DFT results

We ran LDA on SnGe₃Se₃Te (R3m) and found that its calculated smallest direct gap is 0.425 eV.
When the (110) facet of Li₃NbO₄ (lithium orthoniobate) (Pmn2₁) (8.5 Å thick) is calculated with rev-vdW-DF2, the calculated smallest direct gap is 5.012 eV.
When a 2D sheet of Sc₂S₂BrI (Pmm2) (layer count 1) is calculated with HSE06+D3, the calculated smallest direct gap is 2.939 eV and the hole mass (harmonic mean over directions) is 0.359 m_e.
When the (112̄0) facet of Al₄NP₃ (R3m) (3.7 Å thick) is calculated with r²SCAN, the calculated smallest direct gap is 2.783 eV.